Computed values

We ran HSE06-D3(BJ)//r2SCAN+rVV10 on dichlorodimethylsilane adsorbed on non-crystalline HfO2 with 6.7 surface OH groups per square nanometer (1.19 nm² cell) (remark: not checked against measurements; includes a rearrangement of the surface; one patch of a glass that a learned potential made; the adsorbed molecule has a nearly broken bond) and found that its molecular adsorption energy (negative if bound) is -1.02 eV.

We ran transition-state theory on ωB97M-V//r2SCAN+rVV10 on dicarbonyl(methylcyclopentadienyl)(nitrosyl)molybdenum adsorbed on a full inhibitor layer of (dimethylamino)trimethylsilane (bound by SiMe3(NMe2) + H* → SiC3H9* + C2H7N; 2.8 per nm²) on non-crystalline SiO2 with 4.1 surface OH groups per square nanometer (1.45 nm² cell) (remark: not checked against measurements; one patch of a glass that a learned potential made; the slab has a lower form; with estimated vibrations) and found that its log10 of the rate constant of molecular desorption in s⁻¹ (150 °C) is 11.2 and its log10 of the rate constant of molecular desorption in s⁻¹ (250 °C) is 12.5.